DFT results

At the optB86b-vdW level, Sb substituting for Mo (site 3 of 3) in W3Mo3Cr2N8 in P3m1 (16.7% Sb) shows a DOS near E_F (about ±0.4 eV) of 0.481 states/eV per atom.
At the WC level, Sn-site Al (Al_Sn) in HfPd₉Sn₂ in P4/mmm, no. 123 (1 of 4 replaced) shows a DOS near E_F (about ±0.4 eV) of 0.347 states/eV per atom.
At the rMGGAC level, Al₂Ga₂N₂PSb in Amm2, no. 38 shows a DOS near E_F (about ±0.4 eV) of 0.126 states/eV per atom.
At the HSE03 level, a neutral Ni vacancy in ScRuNiSi2 in I-4m2 (25-atom cell) shows a DOS near E_F (about ±0.4 eV) of 0.383 states/eV per atom.
At the PBEsol level, a neutral H interstitial defect (Hᵢ) in BaLa₂Pt in R3̄m, no. 166 (28-atom simulation cell) shows a DOS near E_F (about ±0.4 eV) of 1.311 states/eV per atom.
According to HSE06, Y-site Hf (Hf_Y) in SrY₂Sn₉ in P4/mmm, no. 123 (1 of 4 replaced) has a DOS near E_F (about ±0.4 eV) of 0.433 states/eV per atom.
According to PBEsol, Hf-site Ti (Ti_Hf) in ordered Hf₀.₅Zr₀.₅V₂ in F4̄3m, no. 216 (1 of 4 replaced) has a DOS near E_F (about ±0.4 eV) of 1.842 states/eV per atom.
According to LDA, neutral interstitial Sn (Snᵢ) in Sn₂Se₃ in R3̄m, no. 166 (35-atom simulation cell) has a DOS near E_F (about ±0.4 eV) of 0.451 states/eV per atom.
At the r2SCAN level, a neutral Ni-on-Mn antisite (Ni_Mn) in Mn₂Fe₅Ni₃ in P2/m, no. 10 (40-atom simulation cell) shows a DOS near E_F (about ±0.4 eV) of 0.650 states/eV per atom, a spin polarization near the Fermi level of -54.56 %, a total spin magnetic moment of the cell of 91.4 μB and a highest spin moment of any atom of 3.551 μB.
According to r²SCAN+SOC, Cd substituting for Zn (next to 3 Pt and 5 Zn) in Ca3Pt4Zn7 in P-1 (1 in 14) has a DOS near E_F (about ±0.4 eV) of 0.364 states/eV per atom.
According to LDA, a neutral Se-on-Mo antisite (Se_Mo) (site 2 of 2) in Mo₂SnSe₆ in Cm, no. 8 (27-atom simulation cell) (remark: doubtful: the cells may differ in a second way, such as a distortion that only some of them made, so their differences needn't come from the stated change) has a DOS near E_F (about ±0.4 eV) of 0.351 states/eV per atom.
According to rSCAN, GaAl₃N₃As in Pm, no. 6 has a DOS near E_F (about ±0.4 eV) of 0.046 states/eV per atom.